r2SCAN gives niobium impurity atoms dissolved in Mo₃Si (trimolybdenum silicide) (Pm3̄n, No. 223) (rich limits from the elemental reference phases or the onset of spontaneous vacancy formation, neglecting secondary compound phases) (remark: this method missed its lab check) an equilibrium activation energy Q for diffusion via Mo vacancies in the Mo-rich limit, measured from its lowest-energy site of 5.52 eV and an equilibrium activation energy Q for diffusion via Mo vacancies in the Si-rich limit, measured from its lowest-energy site of 5.08 eV.